When the Ag-Cl pair (Ag on Cu's site and Cl on Cu's site) in Cu (Fm-3m) (108-site supercell) is calculated with DFT-r2SCAN, the Ag–Cl distance in the lowest-energy configuration found is 2.82 Å.